Computed values

Nb$_{5}$VRu$_{6}$ (Immm, #71) by r2SCAN -> average volume of niobium atoms by Bader partitioning 13.3 Å^3, average volume of vanadium atoms by Bader partitioning 9.2 Å^3, average volume of ruthenium atoms by Bader partitioning 18.0 Å^3
Sr$_{2}$Pd$_{4}$PtBi$_{3}$ (P-4m2, #115) by r2SCAN -> NN Pd–Bi separation 2.67 Å, NN Pd–Pt separation 2.74 Å, NN Sr–Pd separation 3.46 Å
Mn2PdCuSb2 (R3m) by r2SCAN -> C$_{11}$ 145 GPa, C$_{12}$ 70.5 GPa, C$_{13}$ 63.9 GPa, C$_{33}$ 157 GPa, C$_{44}$ 32.4 GPa, C$_{14}$ -10.9 GPa
TaMo$_{6}$ (C2/m, #12) by r2SCAN -> Fermi-level density of states g(E$_{F}$) in the presence of SOC 0.47 per eV per atom
Mg5TiAu6 (Immm) by r2SCAN -> C$_{44}$ 54.1 GPa, C$_{55}$ 21.6 GPa, C$_{66}$ 56.2 GPa
C$_{2}$H$_{5}$Cl$_{5}$GaP$_{5}$ (P2$_{1}$/c, #14) by r2SCAN+rVV10 -> number of electrons in occupied 4s states per Ga atom 0.9, occupied Ga 4s band centre relative to the VBM -8.20 eV, number of electrons in occupied 4p states per Ga atom 1.5, number of electrons in occupied 2p states per C atom 3.4, number of electrons in occupied 3p states per P atom 3.0, number of electrons in occupied 1s states per H atom 0.7
Ag$_{2}$ThCl$_{6}$ (Pnnm, #58) by r2SCAN+rVV10 -> average QTAIM charge of Ag 0.63 e, average QTAIM charge of Th 2.61 e, average QTAIM charge of Cl -0.65 e
Ga$_{4}$SnBi (F-43m, #216) by r2SCAN -> average QTAIM charge of Ga -0.05 e, average QTAIM charge of Sn 0.13 e, average QTAIM charge of Bi 0.06 e